Ge2 N4 Si1 (No. 11)
functional: rVV10
remark: doubtful: it includes the strain energy of another functional's geometry
enthalpy of formation: -0.4 eV per atom

GaAlN2 (Cm)
functional: DFT (LDA)
remark: doubtful: it includes the strain energy of another functional's geometry
enthalpy of formation: -1.2 eV per atom